Task: estimate the r²SCAN result for a free-standing 1.2 nm diameter [100] nanowire of CoSi₂ in #225 (Co₁₆Si₃₂ per period, 48 atoms in total) (remark: magnetic here, unlike the bulk, perhaps spuriously; functionals differ widely on its moments; its moments gain little, and may vanish with more k-points).
Answer: N(EF) 0.257 states/(eV atom)

Q: What does PBEsol give for antisite disorder in LiAl in #227 (long-range order parameter S = 0.00, with 1 fully ordered and 0 fully disordered) (remark: a cell changed shape, which a film might not allow)?
A: The N(EF) is 0.32 states/(eV atom) and the excess energy per atom over the defect-free crystal is 0.077 eV atom⁻¹.

Q: What does LDA on PBEsol geometries give for randomly placed Si atoms on Ti sites in Ti in #194 (3.1 for every 100 atomic sites of the perfect crystal)?
A: The N(EF) is 1.0 states/(eV atom).

Task: estimate the r²SCAN on PBEsol geometries result for randomly placed interstitial O atoms in Pd₂Si in #189 (3.2 for every 100 atomic sites of the perfect crystal) (remark: many defects may have changed form on relaxing; a cell changed shape, which a film might not allow).
Answer: N(EF) 0.23 states/(eV atom)

Q: What does PBEsol give for CaSi in the amorphous state (structure obtained by quenching the liquid) (remark: a learned potential made the glass)?
A: The electronic density of states at the Fermi energy is 0.33 states/(eV atom) and the energy above the Cmcm crystal is 0.205 eV/atom.

Task: estimate the PBEsol result for randomly placed Si atoms on Ru sites in Ru₂Si in #62 (9% of Ru sites, equivalent to 6.2 per 100 total lattice sites).
Answer: N(EF) 0.66 states/(eV atom)

Q: What does r²SCAN give for a free-standing 1.24 nm diameter [110] nanowire of TaP in #109 (Ta₁₈P₁₈ per period, 36 atoms in total) (remark: partly reconstructed from the ideal cut)?
A: The N(EF) is 0.414 states/(eV atom).

Task: estimate the r²SCAN on PBEsol geometries result for randomly placed Al vacancies in Al₃Ir in #194 (8% of Al sites, equivalent to 6.2 per 100 total lattice sites) (remark: the perfect host distorts too).
Answer: N(EF) 0.18 states/(eV atom)